| formula | system | functional | remark | NQCC C_Q for ¹⁷O [MHz] | quadrupole asymmetry parameter η |
|---|---|---|---|---|---|
| InGaZnO4 (amorphous) | O atom (bonded to 2 Ga and 1 Zn; 2.85 Å from the defect) at interstitial H (charge -1; as H on metal; nearest metals Ga at 1.9 Å, In at 1.9 Å, Ga at 3.2 Å, Ga at 3.2 Å and Ga at 3.4 Å) | r2SCAN | such values missed their lab check; a learned potential made the glass; usually not the lowest form at this charge; includes a lasting rearrangement of the glass | 4.51 | 0.49 |